DFT results

Mg6Rh2Pt (P-3m1), +2% (0001) biaxial strain by SCAN -> DOS within ~0.2 eV of EF 0.284 states/eV per atom
ZrNiAuSi2 (I-4m2) by r2SCAN -> DOS within ~0.2 eV of EF 0.337 states/eV per atom, shear modulus (VRH average) 64.94 GPa, aggregate Young's modulus Y (VRH) 172.6 GPa, C11 228.7 GPa, C12 118.6 GPa, C13 139.7 GPa
Ru2NiAl3 (P4/mmm) by MS-B86bl -> DOS within ~0.2 eV of EF 0.545 states/eV per atom
ordered Sc3Te0.5Se0.5 (Amm2) by HSE06 -> DOS within ~0.2 eV of EF 0.775 states/eV per atom